DFT results

Q: What does r²SCAN give for an isolated sheet of InAl5Te3Se3?
A: The reciprocal of the direction-averaged inverse hole effective mass is 2.173 m_e.